Computed values

Crystal & Space group & Theory & Result \\
\hline
AuGeP & R3m & r2SCAN meta-GGA & net magnetic moment 0.0 μB/atom \\
CoV$_2$Se$_4$ & C2/m & Boltzmann equation in r²SCAN & share of the lattice thermal conductivity that is tunnelling between modes at 300 K by the Boltzmann equation in r2SCAN 4.15 %; mean width of the phonons, as a share of their frequency, at 300 K by the Boltzmann equation in r2SCAN 1.53 % \\
Pm$_3$Pd$_{20}$Ge$_6$ & Fm$\bar{3}$m & a learned potential, quasi-harmonic to first order, on a structure that the potential relaxed and DFT didn't & thermal expansion along c at 300 K by a learned potential 11.5 10⁻⁶/K \\
CuHg$_2$AlTe$_4$ & Pmn2$_1$ & r²SCAN+rVV10 & calculated band gap 0.5 eV \\